First-principles data

Crystal & System & Method & Remark & log10 of the ZPE-corrected forward rate constant in s⁻¹ at 125 °C & log10 of the ZPE-corrected forward rate constant in s⁻¹ at 400 °C \\
\hline
N dangling bond (backed by two Si) near the interface of Si$_{3}$N$_{4}$ on Si(001) & 0.4 Å into the Si from interface 1, total charge 0, reaction: N• + H2 → N-H + H & LC-ωPBE + transition-state theory with a kT/h prefactor & one path at one site in one model; the released atom ends up bonded, not free; the reactants have a lower arrangement; not checked against measurements & 7.1 & 9.7 \\
regular Si-Si bond site in the near-interface region of SiO$_{2}$ on (001)-oriented Si$_{0.75}$Ge$_{0.25}$ pseudomorphically strained to Si & 1.6 Å into the Si0.75Ge0.25 from interface 1, total charge 0, reaction: Si-Si + NH3 → Si-NH2 + H-Si & RPBE + transition-state theory with a kT/h prefactor & one path at one site in one model; the start differs between HSE06 and r2SCAN; not checked against measurements & -15.2 & -3.5 \\